## N1 P1 Pa1 Pd1 (space group No. 129)
r2SCAN meta-GGA results
states at Fermi level with spin-orbit coupling: 1.01 per eV per atom